Simulation summary

Calculations on a 2D sheet of indium monoselenide with PBEsol+D3(BJ) yield a calculated E$_{g}$ of 1.6 eV.